First-principles data

LaAlS3 [No. 167]
functional: MACE-MPA-0+D3(BJ) (machine-learned potential)
volume: 19.9 Å³ per atom